Calculated properties

| Formula | Space group | Case | Method | Remark | Result |
|---|---|---|---|---|---|
| FeAl6 | Cmcm | r2SCAN structure, axes b < a < c | PBEsol + Boltzmann transport with a constant mean free path | not checked against measurements | [ρ(B) − ρ(0)]/ρ(0) (orbital, B ⊥ J, mean of three axes, Bλ = 100 T nm) 3.0 %; [ρ(B) − ρ(0)]/ρ(0) (orbital, B ⊥ J, mean of three axes, Bλ = 1000 T nm) 83 %; longitudinal orbital MR (three-axis average, field × mean free path = 100 T nm) 1.6 %; longitudinal orbital MR (three-axis average, field × mean free path = 1000 T nm) 21 % |
| amorphous SiO2 with a surface OH concentration of 4.1 per nm² | - | reaction O-H* + AlMe2(OiPr) → O-AlMe(OiPr)* + CH4 (first ligand exchange), 1.45 nm² simulation cell | RPBE//r2SCAN+rVV10 | not checked against measurements; one patch of a glass that a learned potential made; the reference surface relaxed to a lower form | adsorption energy before reaction (negative if bound) -0.09 eV; reaction energy with both reactants and products at infinite separation -2.12 eV; ΔE_rxn from the separated reactants to the adsorbed products, prior to desorption -1.39 eV |
| unsupported 6-cation-layer Hf0.5Zr0.5O2 (010) slab cleaved from the monoclinic P21/c phase | - | hafnium planes alternating with zirconium planes, each surface carrying 1 NH in place of 1 O per 27 Å² cell | HSE06 on r2SCAN+rVV10 geometries | not checked against measurements; sensitive to the arrangement of H; the k-mesh can miss a band edge | ionisation energy I (mean of top and bottom faces) 7.00 eV; electron affinity averaged over both surfaces 2.59 eV; calculated band gap Eg (counting any surface states) 4.41 eV |
| gas-phase dissociation HfMe3⁺ → HfMe2 + CH3⁺ | - | - | ωB97M-V//ωB97X-D3(BJ) | not checked against measurements; the spin-orbit correction may lower a closed shell slightly too much | dissociation energy (T = 0 K) 6.61 eV |
| elementary step SiHF3* + * → SiHF2* + F* on C54-TiSi2(111) with Si termination | - | - | harmonic transition-state theory on optB88-vdW//rev-vdW-DF2 | the same calculation in rev-vdW-DF2 missed its lab check on barriers; a lower path, on which other bonds change too, may exist | log10 of the reverse rate coefficient in s⁻¹ per surface site at 300 °C, for unit coverages of the reacting species 3.6; base-10 logarithm of the reactive sticking coefficient at 300 °C -10.8 |
| gas-phase reaction Co(mmp)2 → Co(mmp) + mmp | - | mmp: 1-methoxy-2-methyl-2-propoxo | a collision-limit estimate on ωB97M-V//PBE0-D3(BJ) | not checked against measurements; a ground state's spin is unsure; spin-contaminated | upper-limit estimate of log10(k∞ / s⁻¹) at T = 200 °C -28.6; upper-limit estimate of log10(k∞ / s⁻¹) at T = 300 °C -20.0; upper-limit estimate of log10(k∞ / s⁻¹) at T = 400 °C -13.8 |
| a 4-atom Pt cluster on Cu(100) | - | lowest form found, unreacted with the surface | GGA-PBEsol | the same calculation in r2SCAN+rVV10 missed its lab check; a larger cell may hold a lower, longer shape | energy gain per atom on clustering of isolated adatoms (positive if clustering is favorable) 0.32 eV; ΔE for detaching one adatom to infinite separation on the surface 0.22 eV; energy per atom above the bulk-metal reference 0.50 eV; splitting energy into 2-atom + 2-atom adsorbed clusters 0.69 eV |
| W(CO)6 adsorbed on bare Rh(111) | - | coverage 1.01 per nm², reacted: split into WC4O4 (on Rh) and 2 × CO (on Rh), 2 W-C bonds opened | rev-vdW-DF2 | the same calculation in r2SCAN+rVV10 missed its lab check; other products may be lower | ΔE_ads, reactive, from the gas phase (exothermic < 0) -3.96 eV |
| O vacancy near the amorphous-Al2O3/bixbyite-In2O3(001) interface | - | 4.7 Å into the bixbyite In2O3 from interface 1, total charge +1, reaction: H in the O vacancy → the vacancy + H on a nearby anion | r2SCAN + transition-state theory with a kT/h prefactor | one path at one site in one model; not checked against measurements | log10(kf/s⁻¹) with zero-point energy correction at 125 °C -6.5; log10(kf/s⁻¹) with zero-point energy correction at 400 °C 1.6; log10(k_rev/s⁻¹) with zero-point energy correction at 125 °C 5.2; log10(k_rev/s⁻¹) with zero-point energy correction at 400 °C 8.6 |
| titanium incorporated in place of zirconium in an orthorhombic Hf0.5Zr0.5O2 thin-film stack contacted on both sides by TiN(111) | - | 2.8 Å off the electrode's outermost plane at interface 1, site: 6 O, 6.3×10¹³ per cm² | r²SCAN | one site in one model; includes another atom's leaving its site | Bader charge transfer from defect to electrode, in electrons gained by the electrode -0.08; nearest-neighbor distance of the Ti atom, to O 1.93 Å; Bader charge of the Ti atom 1.82 e |
| Sc-doped wurtzite GaN with Sc on 25% of cation sites | - | (0001) growth plane, 0% biaxial strain, disorder represented by a single quasi-random Ga36Sc12N48 supercell | r2SCAN+rVV10 | - | cell volume per cation 24.00 Å³; ratio of the c to the a lattice parameter 1.589; average internal parameter u 0.3835; average biaxial film stress σf (compressive negative) 0.0 GPa |
| an isolated pair of neutral Tc and Ta atoms | - | lowest electronic state found, head-on collision, by centre-of-mass energy | scalar-relativistic LDA | not checked against measurements | distance of closest approach at 300 eV 0.930 Å; distance of closest approach at 1000 eV 0.708 Å; distance of closest approach at 3000 eV 0.523 Å |
| wurtzite CdS | P6_3mc | interstitial Ti atom | r2SCAN+rVV10 with HSE06 band edges | a lower state may be missing; an unsure finite-size correction | E_ZPL (electron capture, initial charge +3) 1.48 eV; E_rel (e⁻ capture at q = +3) 0.45 eV; mean energy of the phonons coupled to electron capture by a center of charge +3 30 meV; lower bound on the electron–phonon coupling strength (Huang–Rhys S) for electron capture at defect charge +3 14.8; classical activation energy for non-radiative electron capture by a centre of charge +3 0.59 eV; full width at half maximum of the emission band at 300 K for electron capture at charge +3 0.38 eV |
| hydroxyl-covered α-Al2O3(0001) surface bearing 15.3 bridging OH groups nm⁻² | - | reaction O-H* + SiCl4 → O-SiCl3* + HCl (first ligand exchange), 1.37 nm² simulation cell | ωB97M-V//r2SCAN+rVV10 | r2SCAN+rVV10 missed its lab check on barriers | forward reaction barrier from the adsorbed state 0.80 eV; energy of the transition state above the separated reactants 0.31 eV; overall barrier height, largest energy difference between any state and a later, higher one, counting desorption 0.80 eV |
| amorphous InGaZnO_x (In/Ga/Zn molar ratio 2/1/1) | - | O atom (bonded to 3 In; 3.85 Å from the defect) at interstitial H (charge -1; as a hydroxyl; nearest metals Zn at 2.5 Å, Zn at 2.6 Å, Ga at 2.7 Å, In at 2.8 Å and Ga at 3.0 Å) | LAK on r2SCAN geometries | such values missed their lab check; a learned potential made the glass; the structure isn't a minimum in HSE06; metals trap two of the electrons, and in HSE06 such forms are almost never as stable as charge +1; includes a lasting rearrangement of the glass | ¹⁷O quadrupolar coupling constant C_Q 5.29 MHz |
| oxygen vacancy (V_O) in amorphous InGaZnO4 quenched at 270 K/ps | - | 168-atom supercell, sample 8 | DD-PBE0 + transition-state theory with r2SCAN prefactors | a learned potential made the glass; not checked against measurements; corrected for the glass's own relaxation | log10 of the defect diffusivity in cm²/s, charge +2, 100 °C -19.2; log10 of the defect diffusivity in cm²/s, charge +2, 200 °C -15.6; log10 of the defect diffusivity in cm²/s, charge +2, 300 °C -13.2; log10 of the defect diffusivity in cm²/s, charge +2, 400 °C -11.6 |
| ZrO2 + 18.8 at.% Sn (cation basis), orthorhombic Pbca, antipolar | - | zero external stress, random alloy modelled by one Zr26Sn6O64 SQS | GGA-PBEsol | not checked against measurements | ΔE vs. Pca2_1 -5.2 meV per formula unit |
| gas-phase reaction Si(nBu)Cl3 → SiHCl3 + C4H8 | - | C4H8: 1-butene | CCSD(T)//PBE0-D3(BJ) | not checked against measurements | ΔH_298K for the reaction 136.2 kJ mol⁻¹ |
| MnP-structured NiSi(010) with a thin Si3N4 capping layer made by melt-quenching | - | layer coverage 49 nm⁻², mean over 2 configurations, surface supercell area 114 Å² | r2SCAN + Boltzmann transport | this method missed its lab check on pure metals; a learned potential made the layer | degree of diffuse electron scattering, 1 - p (0 when purely specular) 0.891; Δρ·d per surface, thick-film limit, averaged over current directions 19.33 μΩ cm nm; Δρ·d per surface, thick-film limit, I ∥ [100] 14.88 μΩ cm nm; Δρ·d per surface, thick-film limit, I ∥ [001] 23.77 μΩ cm nm |
| bare (0001)-oriented Ru | - | band of the up-and-down vibration of H bonded to three Ru (one mode per cell) at the reacting site after the step aniline → NHPh* + H* (aniline dissociates at a bond to H), slab model with a cell area of 1.0 nm² | GGA-PBEsol | not checked against measurements; the product may have lower forms | integrated IR absorption intensity per cell, polarised along the surface normal 0.2 km/mol |
| fluorinated m-ZrO2(-111) with 18.0 F/nm² | - | ligand transfer F* + SiCl4 → Cl* + SiFCl3, which hands Cl to a top Zr atom (originally bonded to 5 F and 3 O), in-plane supercell area: 1.33 nm2 | HSE06-D3(BJ)//r2SCAN+rVV10 | r2SCAN+rVV10 missed its lab check on barriers; a higher saddle may lie on the way; includes a rearrangement after desorption; the starting site has a lower form; the surface is metastable, as it has a lower form | maximum energy climb along the path through desorption, from any state to a later one 0.98 eV |
| Si40O40N18C10H14 model of amorphous SiOCN with 11 at.% hydrogen | - | reaction Si-N + H2 → Si-H + H-N of one molecule with one Si-N bond, at one 1.74 Å bond picked for a low transition state, with the attacked Si bonded to 1 O, 1 N and 2 C, and the leaving N to 1 H and 2 Si at angles of 113° and 121° to the bond | PBE0-D3(BJ) on r2SCAN+rVV10 geometries | barely checked against measurements; the glass is a bond-switching model; probably about 0.2 eV too low, to judge by coupled cluster on molecules; the highest of 2 saddles | TS energy (relative to the isolated molecule and bare glass) 1.72 eV; transition-state energy above the molecule's lowest state beside the bond 1.88 eV |
| aqueous protolytic equilibrium [Co(H2PO4)(H2O)5]²⁺ ⇄ [Co(HPO4)(H2O)5]⁺ + H⁺ | - | ligand, in any protonation state: phosphate | DLPNO-CCSD(T)/CBS//B3LYP-D4 plus ωB97M-V/SMD solvation with no outer waters and a literature proton hydration energy | the same calculation in ωB97M-V/SMD missed its lab check; the method's mean absolute error on like measurements is 4.4 log units | negative base-10 logarithm of the acid dissociation constant at 25 °C -2.3 |
| the gas-phase reaction Ru(cyclo[CHCHCHCHN])(EtCp) + C6H5OH → Ru(OC6H5)(EtCp) + cyclo[CHCHCHCHNH] | - | second reactant: a molecular model of a phenolic hydroxyl; surface modeled: an oxidised carbon mask, or a resist | ωB97M-V//ωB97X-D3(BJ) | not checked against measurements; the new group bends back onto the metal, which a surface may not allow | 298 K reaction enthalpy 129.1 kJ mol⁻¹; Gibbs free energy of the products relative to the reactants at 100 °C and 1 bar 129.3 kJ mol⁻¹; Gibbs free energy of the products relative to the reactants at 200 °C and 1 bar 129.8 kJ mol⁻¹; Gibbs free energy of the products relative to the reactants at 300 °C and 1 bar 130.3 kJ mol⁻¹; Gibbs free energy of the products relative to the reactants at 400 °C and 1 bar 130.9 kJ mol⁻¹ |